DFT results

Ti$_2$TaNbC$_2$ (space group P3m1), neutral $\mathrm{V_{C}}$ center (next to 3 Nb and 3 Ta), 48-atom cell / r2SCAN+SOC / density of electronic states g(E) within roughly 0.4 eV on either side of the Fermi level 0.686 states/eV per atom
Ni$_5$Au (space group Cmmm) / DFT (r2SCAN) / density of electronic states g(E) within roughly 0.4 eV on either side of the Fermi level 1.111 states/eV per atom / degree of spin polarisation around E$_F$ -72.91 % / maximum site-projected spin moment 0.786 Bohr magnetons
HfAuAl (space group P31m), neutral $\mathrm{V_{Hf}}$ center, 27-atom cell / HSE12s / density of electronic states g(E) within roughly 0.4 eV on either side of the Fermi level 0.330 states/eV per atom
CrP (chromium phosphide) (space group P$\bar{6}$m2), $\mathrm{S_{P}}$ center, 25% S / DFT (LDA) / density of electronic states g(E) within roughly 0.4 eV on either side of the Fermi level 0.552 states/eV per atom
CaAg2Si2 (space group Fmmm) / DFT (PBEsol) / density of electronic states g(E) within roughly 0.4 eV on either side of the Fermi level 0.289 states/eV per atom
Ti$_2$Ga (space group I4/mmm), $\mathrm{Sn_{Ga}}$ center, 1 in 9 / hybrid DFT (HSE06) / density of electronic states g(E) within roughly 0.4 eV on either side of the Fermi level 0.479 states/eV per atom
AgZn4 (space group I4/mmm), neutral Ag vacancy, 25-atom cell / DFT (r2SCAN) / density of electronic states g(E) within roughly 0.4 eV on either side of the Fermi level 0.266 states/eV per atom
rutile VO2 (space group P42/mnm) / DFT (LDA) / density of electronic states g(E) within roughly 0.4 eV on either side of the Fermi level 0.577 states/eV per atom / degree of spin polarisation around E$_F$ 70.26 % / maximum site-projected spin moment 1.117 Bohr magnetons
Ti$_4$Pd$_2$SiGe$_3$ (space group Amm2) / DFT (LDA) / density of electronic states g(E) within roughly 0.4 eV on either side of the Fermi level 0.658 states/eV per atom / mixing energy relative to Ti$_2$PdSi$_2$ and Ti$_2$PdGe$_2$ in the P4/mbm structure 2.269 meV atom⁻¹
Ti$_5$Se$_4$ (space group I4/m), $\mathrm{La_{Ti}}$ center (7-fold site), 10% La / BEEF-vdW / density of electronic states g(E) within roughly 0.4 eV on either side of the Fermi level 0.785 states/eV per atom
TiNi$_5$Si (space group P4/mmm), neutral $\mathrm{V_{Ni}}$ center (11-fold site), 28-atom cell / DFT (PBEsol) / density of electronic states g(E) within roughly 0.4 eV on either side of the Fermi level 0.378 states/eV per atom
V6Cr5Al (space group Immm), Fe substituting for V (next to 2 Al, 6 Cr and 6 V), 8.33% Fe / DFT (PBEsol) / density of electronic states g(E) within roughly 0.4 eV on either side of the Fermi level 0.832 states/eV per atom
HfZrSe$_2$Te$_2$ (space group P$\bar{3}$m1), neutral $\mathrm{Hf_{Zr}}$ center, 48-atom cell / r2SCAN+D3(BJ) / density of electronic states g(E) within roughly 0.4 eV on either side of the Fermi level 0.150 states/eV per atom
Bi$_3$TeSe$_3$ (space group P2$_1$/m), $\mathrm{Pb_{Bi}}$ center (next to 4 Se and 2 Te), 1 in 12 / DFT (r2SCAN) / density of electronic states g(E) within roughly 0.4 eV on either side of the Fermi level 0.271 states/eV per atom
Cr$_6$InSi (space group Pm$\bar{3}$), neutral $\mathrm{V_{In}}$ center, 32-atom cell / SCAN / density of electronic states g(E) within roughly 0.4 eV on either side of the Fermi level 0.749 states/eV per atom
Zr4C3P (space group P63/mmc), neutral H interstitial, 48-atom cell / DFT (PBEsol) / density of electronic states g(E) within roughly 0.4 eV on either side of the Fermi level 0.227 states/eV per atom
PtNi$_6$Ge (space group P$\bar{6}$m2), neutral $\mathrm{V_{Ni}}$ center (site 2 of 2), 24-atom cell / HISS / density of electronic states g(E) within roughly 0.4 eV on either side of the Fermi level 0.252 states/eV per atom / degree of spin polarisation around E$_F$ -11.82 % / cell spin magnetic moment 14.96 Bohr magnetons / maximum site-projected spin moment 1.009 Bohr magnetons
Lu2Sc4Zn5Si (space group C2/m) / vdW-DF-cx / density of electronic states g(E) within roughly 0.4 eV on either side of the Fermi level 0.717 states/eV per atom
HfZr$_7$Si$_8$ (space group Cm) / DFT (r2SCAN) / density of electronic states g(E) within roughly 0.4 eV on either side of the Fermi level 0.285 states/eV per atom / mixing energy relative to HfSi and ZrSi in the Pnma structure 0.616 meV atom⁻¹
AlGeTe$_3$, sheet / hybrid DFT (HSE06) / density of electronic states g(E) within roughly 0.4 eV on either side of the Fermi level 0.340 states/eV per atom
TiRh$_2$Si (space group I4/mmm) / DFT (r2SCAN) / density of electronic states g(E) within roughly 0.4 eV on either side of the Fermi level 0.468 states/eV per atom
inverse Heusler Fe$_2$CoSi / DFT (r2SCAN) / density of electronic states g(E) within roughly 0.4 eV on either side of the Fermi level 0.498 states/eV per atom / degree of spin polarisation around E$_F$ 6.20 % / maximum site-projected spin moment 2.793 Bohr magnetons
Ca$_2$Ir$_2$Ga (space group Immm) / DFT (PBEsol) / density of electronic states g(E) within roughly 0.4 eV on either side of the Fermi level 0.487 states/eV per atom
Sr$_2$IrGe (space group Amm2), neutral $\mathrm{V_{Ir}}$ center, 32-atom cell / DFT (r2SCAN) / density of electronic states g(E) within roughly 0.4 eV on either side of the Fermi level 0.556 states/eV per atom